Q: What does HSE06 give for N on O's site near the interface of amorphous Al2O3 on amorphous In3GaZn2O8 (0.1 Å into the amorphous In3GaZn2O8 from interface 1) (remark: one site in one model; a metastable level; the glass itself may hold the carrier; this method missed its lab check)?
A: The +1/0 CTL referenced to the VBM of amorphous In₃GaZn₂O₈ is 1.54 eV and the 0/-1 CTL referenced to the VBM of amorphous In₃GaZn₂O₈ is 1.62 eV.

Q: What does r2SCAN give for nitrogen on the oxygen site near the interface of a-HfO₂ on a-In₃GaZn₂O₈ (0.5 Å from interface 1 in a-In₃GaZn₂O₈, coordinated by 1 Ga, 1 Hf and 1 Zn) (remark: one site in one model; a metastable level in HSE06; the glass itself may hold the carrier; the same calculation in HSE06 missed its lab check)?
A: The +1/0 CTL referenced to the VBM of amorphous In₃GaZn₂O₈ is 0.14 eV.